Simulation summary

Calculations on the (010) facet of ordered Zr$_{0.5}$Ti$_{0.5}$S$_{2}$ [P2$_{1}$/m, no. 11] (slab thickness = 3.7 Å) with PBEsol (remark: doubtful: it includes the strain energy of another functional's geometry) yield a surface energy of 0.46 J/m2.

With SevenNet-0 (machine-learned potential), we obtain for the (100) facet of RuCoNiCu [I$\bar{4}$m2, no. 119] (slab thickness = 7.1 Å) a surface energy of 1.78 J/m2.

Calculations on the (11$\bar{2}$0) facet of wurtzite gallium monoarsenide [P6$_{3}$mc, no. 186] (slab thickness = 10.0 Å) with bond-order (force field) yield a surface energy of 1.08 J/m2. In the lab, GaAs (F-43m) shows a surface energy of 0.76 J/m² ((110) face, fracture surface energy).

With PW91, we obtain for the (110) facet of B3 aluminium arsenide (slab thickness = 18.2 Å) a surface energy of 0.73 J/m2.

With PBEsol, we obtain for the (100) surface of SrCu2Sb2 [P4/nmm] (9.0 Å film) a surface energy of 0.71 J/m2.

Calculations on the (100) surface of TaWMo [I4mm] (9.5 Å film) with SevenNet-0 (machine-learned potential) yield a surface energy of 3.44 J/m2.

Calculations on the (001) surface of rutile HfO2 [P42/mnm] (4.8 Å film) with vdW-DF-C09 (remark: doubtful: it includes the strain energy of another functional's geometry) yield a surface energy of 2.67 J/m2.

With LDA, we obtain for the (11$\bar{2}$0) facet of ordered TiSi$_{0.5}$Ge$_{0.5}$ [P$\bar{6}$m2, no. 187] (slab thickness = 5.2 Å) (remark: doubtful: it includes the strain energy of another functional's geometry) a surface energy of 1.97 J/m2.

Calculations on the (110) facet of TiNbGe$_{4}$ [F222, no. 22] (slab thickness = 8.6 Å) with r²SCAN yield a surface energy of 1.83 J/m2.

With PET-OMat-S (machine-learned potential), we obtain for the (110) facet of B1 aluminium nitride (slab thickness = 11.5 Å) a surface energy of 3.12 J/m2.

Calculations on the (100) surface of ZrTiO4 [I-4m2] (5.8 Å film) with PBE (remark: doubtful: it includes the strain energy of another functional's geometry) yield a surface energy of 0.68 J/m2.

Calculations on the (11-20) surface of InAlN2 [P3m1] (5.0 Å film) with PET-MAD-S 1.6 (machine-learned potential) yield a surface energy of 1.70 J/m2.

Calculations on the (001) surface of orthorhombic PtSi [Pnma] (8.9 Å film) with PBEsol yield a surface energy of 1.74 J/m2.

Calculations on the (11$\bar{2}$0) facet of ordered In$_{0.5}$Al$_{0.5}$Bi [R$\bar{3}$m, no. 166] (slab thickness = 4.3 Å) with rev-vdW-DF2 (remark: doubtful: it includes the strain energy of another functional's geometry) yield a surface energy of 0.45 J/m2.

Calculations on the (11$\bar{2}$0) facet of ZrTi$_{2}$ [P$\bar{6}$m2, no. 187] (slab thickness = 11.7 Å) with SevenNet-l3i5 (machine-learned potential) yield a surface energy of 1.23 J/m2.

Calculations on the (001) facet of cubic scandium dodecaboride (slab thickness = 11.1 Å) with PW91 (remark: doubtful: it includes the strain energy of another functional's geometry) yield a surface energy of 3.78 J/m2.

With PET-MAD-S 1.6 (machine-learned potential), we obtain for the (100) facet of Ti$_{2}$Mo$_{3}$ [C2/m, no. 12] (slab thickness = 6.3 Å) a surface energy of 2.65 J/m2.

With PBEsol, we obtain for the (11$\bar{2}$0) facet of copper indium oxide [P3m1, no. 156] (slab thickness = 6.9 Å) a surface energy of 0.66 J/m2.

With revPBE, we obtain for the (010) facet of ordered Sb$_{2}$S$_{1.5}$Te$_{1.5}$ [C2/m, no. 12] (slab thickness = 6.1 Å) (remark: doubtful: it includes the strain energy of another functional's geometry) a surface energy of 0.36 J/m2.

With LDA, we obtain for the (010) surface of Ga2AlAs3 [Imm2] (6.1 Å film) (remark: doubtful: it includes the strain energy of another functional's geometry) a surface energy of 0.82 J/m2.

Calculations on the (110) facet of Fe$_{4}$CoPt$_{5}$ [P4/mmm, no. 123] (slab thickness = 7.6 Å) with PBEsol yield a surface energy of 2.57 J/m2.

With CHGNet 0.3.0+D3(BJ) (machine-learned potential), we obtain for the (100) facet of ordered Ga$_{0.2}$Al$_{0.8}$As [Imm2, no. 44] (slab thickness = 6.0 Å) a surface energy of 0.68 J/m2.

Calculations on the (100) facet of Sr$_{2}$HfTiO$_{6}$ [I4/m, no. 87] (slab thickness = 5.6 Å) with PBEsol yield a surface energy of 1.05 J/m2.

With CHGNet 0.3.0 (machine-learned potential), we obtain for the (001) surface of Hf2TiN3 [Immm] (9.4 Å film) a surface energy of 1.24 J/m2.

With PET-OMat-S (machine-learned potential), we obtain for the (110) facet of β-tin elemental silicon [I4$_{1}$/amd, no. 141] (slab thickness = 6.7 Å) a surface energy of 1.08 J/m2. Measurements on Si (Fd-3m) find a surface energy of 1.81 J/m² (single crystal, (110) face, double cantilever beam).

Calculations on the (010) facet of ordered NiGe$_{0.5}$Si$_{0.5}$ [P2$_{1}$/m, no. 11] (slab thickness = 5.1 Å) with PBEsol (remark: doubtful: it includes the strain energy of another functional's geometry) yield a surface energy of 1.97 J/m2.

With PET-OMat-S (machine-learned potential), we obtain for the (100) surface of HfZrAl6 [I4mm] (4.0 Å film) a surface energy of 1.58 J/m2.

Calculations on the (001) facet of ReSTe [F$\bar{4}$3m, no. 216] (slab thickness = 5.1 Å) with PBE+rVV10L (remark: doubtful: it includes the strain energy of another functional's geometry) yield a surface energy of 0.72 J/m2.

With r²SCAN, we obtain for the (11-20) surface of HfZrC2 [P-6m2] (5.0 Å film) a surface energy of 3.50 J/m2.

Calculations on the (010) facet of ordered In$_{0.5}$Ga$_{0.5}$Sb [Cm, no. 8] (slab thickness = 8.6 Å) with r2SCAN+D3(BJ)-ATM (remark: doubtful: it includes the strain energy of another functional's geometry) yield a surface energy of 0.53 J/m2.

With PBE, we obtain for the (11$\bar{2}$0) facet of wurtzite cadmium(II) telluride (slab thickness = 7.0 Å) a surface energy of 0.19 J/m2.

With MEAM (force field), we obtain for the (110) facet of FeCoMnNi [P4mm, no. 99] (slab thickness = 4.1 Å) a surface energy of 1.64 J/m2.